DFT results

When the lanthanum copper oxide LaCu2O4 (I41/a, no. 88) is calculated with SevenNet-l3i5 (machine-learned potential), the polycrystalline shear modulus in the Voigt-Reuss-Hill approximation is 41.17 GPa, the Young's modulus (Voigt–Reuss–Hill average) is 112.5 GPa, the elastic tensor component C11 is 177.3 GPa, the elastic tensor component C12 is 96.57 GPa, the elastic tensor component C13 is 111.6 GPa and the elastic tensor component C33 is 320.7 GPa.
When the strontium europium palladium arsenide SrEuPd2As2 (Imm2, no. 44) is calculated with MACE-MPA-0 (machine-learned potential), the polycrystalline shear modulus in the Voigt-Reuss-Hill approximation is 27.29 GPa, the Young's modulus (Voigt–Reuss–Hill average) is 72.01 GPa, the Voigt-Reuss-Hill Poisson ratio ν_VRH is 0.319, the longitudinal wave velocity of the polycrystalline aggregate is 3.785 km s⁻¹, the aggregate shear-wave velocity VS is 1.950 km s⁻¹ and the θD from the mean sound velocity is 227.9 K.
When ZnHg2STe2 (P3m1, no. 156) is calculated with PET-MAD-S 1.6 (machine-learned potential), the polycrystalline shear modulus in the Voigt-Reuss-Hill approximation is 13.55 GPa, the Young's modulus (Voigt–Reuss–Hill average) is 36.93 GPa, the elastic tensor component C11 is 59.01 GPa, the elastic tensor component C12 is 35.27 GPa, the elastic tensor component C13 is 33.18 GPa and the elastic tensor component C33 is 89.13 GPa.
We ran SevenNet-l3i5 (machine-learned potential) on the indium gallium antimonide In3Ga2Sb5 (C2, no. 5) and found that its polycrystalline shear modulus in the Voigt-Reuss-Hill approximation is 14.44 GPa, its Young's modulus (Voigt–Reuss–Hill average) is 37.95 GPa, its Voigt-Reuss-Hill Poisson ratio ν_VRH is 0.314, its empirically estimated Vickers hardness is 2.181 GPa, its longitudinal wave velocity of the polycrystalline aggregate is 3.144 km s⁻¹ and its aggregate shear-wave velocity VS is 1.638 km s⁻¹.
When TlHF2 (R-3m) is calculated with LDA, the polycrystalline shear modulus in the Voigt-Reuss-Hill approximation is 1.73 GPa, the Young's modulus (Voigt–Reuss–Hill average) is 5.11 GPa, the Voigt-Reuss-Hill Poisson ratio ν_VRH is 0.476, the longitudinal wave velocity of the polycrystalline aggregate is 2.576 km s⁻¹ and the aggregate shear-wave velocity VS is 0.552 km s⁻¹.
We ran PET-MAD-S 1.6 (machine-learned potential) on the lanthanum gallium aluminum germanide La2GaAl2Ge (P-6m2, no. 187) and found that its polycrystalline shear modulus in the Voigt-Reuss-Hill approximation is 38.23 GPa, its Young's modulus (Voigt–Reuss–Hill average) is 95.62 GPa, its elastic tensor component C11 is 123.4 GPa, its elastic tensor component C12 is 41.72 GPa, its elastic tensor component C13 is 42.73 GPa and its elastic tensor component C33 is 83.46 GPa.
We ran PET-OMAD-S (machine-learned potential) on Nb4GaC2As (P-6m2) and found that its polycrystalline shear modulus in the Voigt-Reuss-Hill approximation is 101.7 GPa, its Young's modulus (Voigt–Reuss–Hill average) is 256.6 GPa, its elastic tensor component C11 is 289.1 GPa, its elastic tensor component C12 is 98.24 GPa, its elastic tensor component C13 is 143.0 GPa and its elastic tensor component C33 is 273.8 GPa.
We ran PBEsol on TlBiSTe (R3m, no. 160) (using the KBiSTe cell parameters) and found that its polycrystalline shear modulus in the Voigt-Reuss-Hill approximation is 16.73 GPa, its Young's modulus (Voigt–Reuss–Hill average) is 41.43 GPa, its elastic tensor component C11 is 62.98 GPa, its elastic tensor component C12 is 17.49 GPa and its elastic tensor component C13 is 16.77 GPa.
We ran PET-OMat-S (machine-learned potential) on Pt3Fe2Co (Pmm2) and found that its polycrystalline shear modulus in the Voigt-Reuss-Hill approximation is 52.78 GPa, its Young's modulus (Voigt–Reuss–Hill average) is 142.6 GPa, its Voigt-Reuss-Hill Poisson ratio ν_VRH is 0.351, its longitudinal wave velocity of the polycrystalline aggregate is 3.899 km s⁻¹, its aggregate shear-wave velocity VS is 1.867 km s⁻¹ and its θD from the mean sound velocity is 260.5 K.
We ran PBEsol on the manganese aluminum germanide Mn3Al2Ge (Cmmm, no. 65) and found that its polycrystalline shear modulus in the Voigt-Reuss-Hill approximation is 81.10 GPa, its Young's modulus (Voigt–Reuss–Hill average) is 206.9 GPa, its Voigt-Reuss-Hill Poisson ratio ν_VRH is 0.276, its longitudinal wave velocity of the polycrystalline aggregate is 6.406 km s⁻¹, its aggregate shear-wave velocity VS is 3.564 km s⁻¹ and its θD from the mean sound velocity is 507.4 K.
When Hg2Zn3Se3Te2 (Cm) is calculated with PET-OMAD-S+D3(BJ) (machine-learned potential), the polycrystalline shear modulus in the Voigt-Reuss-Hill approximation is 19.12 GPa, the Young's modulus (Voigt–Reuss–Hill average) is 51.57 GPa, the Voigt-Reuss-Hill Poisson ratio ν_VRH is 0.349, the longitudinal wave velocity of the polycrystalline aggregate is 3.438 km s⁻¹, the aggregate shear-wave velocity VS is 1.657 km s⁻¹ and the θD from the mean sound velocity is 187.2 K.
When Cd2InSbO6 (R3) (on the lattice of Mg2InSbO6) is calculated with r2SCAN, the polycrystalline shear modulus in the Voigt-Reuss-Hill approximation is 70.63 GPa, the Young's modulus (Voigt–Reuss–Hill average) is 195.9 GPa, the elastic tensor component C11 is 432.1 GPa, the elastic tensor component C12 is 306.7 GPa and the elastic tensor component C13 is 234.7 GPa.